* clean surface of InGaZnO4 in the amorphous phase, F atom (bonded to Si, and to Zn of the surface) of intact adsorbed SiF4, areal coverage of 0.86 per square nanometer: PBEsol ΔSCF on r2SCAN+rVV10 geometries (remark: its lab check passed, but had no case like this; one small patch, and a learned potential made the glass) F 1s binding energy (referenced to the vacuum level of the adsorbate-free surface, calibrated to one measured line) 691.47 eV
* amorphous SiO2 surface with an OH density of 4.1 nm⁻², reaction [C2H5O]* + MoO2Cl2 → Cl* + [C2H5O]MoO2Cl at a full inhibitor layer of ethanol (bound by EtOH + OH* → C2H5O* + H2O; 3.4 per nm²), less one molecule per cell,, at a gas pressure of 10 Pa, in a 1.45 nm² simulation cell: transition-state theory on optB88-vdW//r2SCAN+rVV10 (remark: not checked against measurements; one patch of a glass that a learned potential made; the slab has a lower form; with estimated vibrations) decadic logarithm of the rate coefficient in s⁻¹ for reaction out of the adsorbed state at 400 °C 3.8
* reaction Ru(C6H6)(chd)* + O* → Ru(cyclo[CH2CHCHCHCHCH])(C6H6)* + OH* on Ru(10-15), chd: 1,3-cyclohexadiene: harmonic transition-state theory on optB88-vdW//rev-vdW-DF2 (remark: the same calculation in rev-vdW-DF2 missed its lab check on barriers) 200 °C forward rate constant per site at unit coverages, log10(k/s⁻¹) -5.9, 300 °C forward rate constant per site at unit coverages, log10(k/s⁻¹) -2.6, 400 °C forward rate constant per site at unit coverages, log10(k/s⁻¹) -0.2, log10 of the reverse rate constant in s⁻¹ at 300 °C, per site at unit coverages -17.7